amorphous aluminum yttrium oxide (Al0.92Y0.08O1.5) by r2SCAN with HSE06's shift (remark: a learned potential made the glass) → theoretical Tauc gap 5.78 eV, refractive index at 633 nm 1.695